Simulation summary

formula & symmetry & method & remark & result \\
\hline
CaPt$_{4}$Si$_{4}$ & #97 & DFT-PBE & - & crystallographic density D$_{x}$ 9.33 g/cm³; E$_{hull}$ (compound itself excluded from the hull) 144 meV atom⁻¹; cohesive energy (E$_{coh}$) 5.38 eV/atom; DOS(E$_{F}$) 0.27 per eV per atom \\
CaPb$_{2}$Cl$_{6}$ & #139 & r2SCAN+rVV10 & without LO-TO splitting & highest-frequency Γ mode without LO–TO splitting 229 cm^-1 \\